Simulation summary

| compound | case | functional | remark | result |
|---|---|---|---|---|
| methylated amorphous SiO2 (a model of SiOCH), with 2.8 Si-CH3 and 1.4 OH per nm² | dicarbonyl(cyclopentadienyl)(ethyl)ruthenium adsorbed, 1.45 nm² cell | transition-state theory on r2SCAN+rVV10 | not checked against measurements; one patch of a glass that a learned potential made; the slab may have a lower form | Arrhenius desorption activation energy of the intact molecule at 250 °C 0.65 eV; log10 A (s⁻¹), molecular desorption, 250 °C 18.4; log10 of the first-order rate constant for molecular desorption in s⁻¹ at 150 °C 10.6; log10 of the first-order rate constant for molecular desorption in s⁻¹ at 250 °C 12.1; log10 of the first-order rate constant for molecular desorption in s⁻¹ at 350 °C 13.1 |
| amorphous HfO2 with 6.7 OH per nm² | (cyclopentadienyl)tris(dimethylamido)hafnium adsorbed on a full inhibitor layer of 2,2,6,6-tetramethyl-3,5-heptanedione (enol) (bound by Hthd + OH* → C11H19O2* + H2O; 1.7 per nm²), 1.19 nm² cell | transition-state theory on optB88-vdW//r2SCAN+rVV10 | not checked against measurements; one patch of a glass that a learned potential made; with estimated vibrations | Arrhenius desorption activation energy of the intact molecule at 250 °C 0.90 eV; log10 of the first-order rate constant for molecular desorption in s⁻¹ at 150 °C 8.4; log10 of the first-order rate constant for molecular desorption in s⁻¹ at 250 °C 10.4; log10 of the first-order rate constant for molecular desorption in s⁻¹ at 350 °C 11.8 |
| amorphous Al2O3 with 7.2 OH per nm² | tetrakis(dimethylamido)molybdenum adsorbed on a full inhibitor layer of (dimethylamino)trimethylsilane (bound by SiMe3(NMe2) + H* → SiC3H9* + C2H7N; 2.7 per nm²), less one molecule per cell,, 1.11 nm² cell | transition-state theory on rev-vdW-DF2//r2SCAN+rVV10 | not checked against measurements; one patch of a glass that a learned potential made; the slab has a lower form; with estimated vibrations | Arrhenius desorption activation energy of the intact molecule at 250 °C 0.66 eV; log10 of the first-order rate constant for molecular desorption in s⁻¹ at 150 °C 10.8; log10 of the first-order rate constant for molecular desorption in s⁻¹ at 250 °C 12.3 |
| bare Ru(0001) | tetrakis(dimethylamido)hafnium adsorbed on a full inhibitor layer of 3-hexyne (bound by hexyne → C6H9* + ½ H2; 3.2 per nm²), 1.57 nm² cell | transition-state theory on r2SCAN+rVV10 | not checked against measurements; with estimated vibrations | Arrhenius desorption activation energy of the intact molecule at 250 °C 0.77 eV; log10 A (s⁻¹), molecular desorption, 250 °C 19.1; log10 of the first-order rate constant for molecular desorption in s⁻¹ at 150 °C 9.9; log10 of the first-order rate constant for molecular desorption in s⁻¹ at 250 °C 11.7; log10 of the first-order rate constant for molecular desorption in s⁻¹ at 350 °C 12.9 |
| clean TiN(100) | butanoic acid adsorbed, slab cell with a surface area of 1.16 nm² | transition-state theory on r2SCAN+rVV10 | not checked against measurements | Arrhenius desorption activation energy of the intact molecule at 250 °C 1.31 eV; log10 A (s⁻¹), molecular desorption, 250 °C 18.0; log10 of the first-order rate constant for molecular desorption in s⁻¹ at 150 °C 2.4; log10 of the first-order rate constant for molecular desorption in s⁻¹ at 250 °C 5.4; log10 of the first-order rate constant for molecular desorption in s⁻¹ at 350 °C 7.4; log10 of the first-order rate constant for molecular desorption in s⁻¹ at 450 °C 8.9 |
| amorphous Si3N4 film surface with NH2 and NH site densities of 4.3 and 4.3 nm⁻², respectively | MoO2Br2 adsorbed on a full inhibitor layer of acetylacetone (enol) (bound by Hacac + NH2* → C5H7O2* + NH3; 3.4 per nm²), less one molecule per cell,, slab cell with a surface area of 1.16 nm² | transition-state theory on optB88-vdW//r2SCAN+rVV10 | not checked against measurements; one patch of a glass that a learned potential made; the slab has a lower form; with estimated vibrations | Arrhenius desorption activation energy of the intact molecule at 400 °C 1.01 eV; log10 of the first-order rate constant for molecular desorption in s⁻¹ at 250 °C 7.5; log10 of the first-order rate constant for molecular desorption in s⁻¹ at 400 °C 9.7; log10 of the first-order rate constant for molecular desorption in s⁻¹ at 550 °C 11.0 |
| W(110) (clean surface) | (cyclopentadienyl)tris(dimethylamido)hafnium adsorbed on a full inhibitor layer of N,N-dimethylaniline (bound by PhNMe2 → C8H10N* + ½ H2; 2.0 per nm²), less one molecule per cell,, slab cell with a surface area of 1.48 nm² | transition-state theory on optB88-vdW//r2SCAN+rVV10 | not checked against measurements; with estimated vibrations | Arrhenius desorption activation energy of the intact molecule at 250 °C 1.84 eV; log10 of the first-order rate constant for molecular desorption in s⁻¹ at 150 °C 2.0; log10 of the first-order rate constant for molecular desorption in s⁻¹ at 250 °C 6.3; log10 of the first-order rate constant for molecular desorption in s⁻¹ at 350 °C 9.1 |